We ran r2SCAN+rVV10 on HfTiS2Se2 (C2/m) and found that its ΔEf is -1.58 eV/atom. We ran MS-PBEl on CrPdNi₄ (F4̄3m) (remark: not the ground state) and found that its ΔEf is 0.09 eV/atom. We ran GGA-PBEsol on Na₂AlH₅ (P4/mmm) and found that its ΔEf is -0.16 eV/atom. We ran GGA-PBEsol on MgYAuGa (F4̄3m) and found that its ΔEf is -0.66 eV/atom. When Mg3ZnS2Se2 (C2) is calculated with PET-OMAD-S (machine-learned potential), the ΔEf is -1.16 eV/atom. When In6N5P (P31m) is calculated with r2SCAN+rVV10, the ΔEf is -0.13 eV/atom. We ran MACE-MPA-0 (machine-learned potential) on RuPtGaGe (F-43m) and found that its ΔEf is -0.24 eV/atom. We ran HSE on Ni₂PdPt₃Sb₆ (R3̄) and found that its ΔEf is -0.48 eV/atom.